Simulation summary

Task: estimate the PBE+U result for Na$_{5}$Co$_{2}$F$_{12}$ [P1].
Answer: mean atomic volume 13 Å³ per atom

Task: estimate the r²SCAN+rVV10 result for CrOF [Cmcm].
Answer: formation energy from the elements -2.7 eV atom⁻¹

Q: What does r²SCAN give for Li$_{3}$NiGa$_{2}$ [Imm2]?
A: The volumetric mass density is 4.61 g/cm³, the formation energy with respect to competing phases is 28 meV per atom, the crystal binding energy relative to isolated atoms is 2.82 eV atom⁻¹ and the DOS at E$_{F}$ is 0.34 per eV per atom.

Task: estimate the HSE06 result for ferruccite (NaBF$_{4}$) [Cmcm].
Answer: formation energy from the elements -3.1 eV atom⁻¹
In the lab, it shows a formation enthalpy of -1844.7 kJ/mol (298 K).